Calculated properties

Na4FeO4 (sodium ferrate(IV)) in No. 2 by r²SCANh => r²SCANh bandgap E_g 2.08 eV, E_g,dir − E_g (r2SCANh) 0.00 eV
Mg3HgFe4P16O48 in No. 3 by r²SCANh => r²SCANh bandgap E_g 2.70 eV
Ba8Ca8Mo7TeF56 in No. 1 by r²SCANh => r²SCANh bandgap E_g 2.25 eV
Bi24TiSb7Te48 in Cm by r²SCANh => r²SCANh bandgap E_g 1.02 eV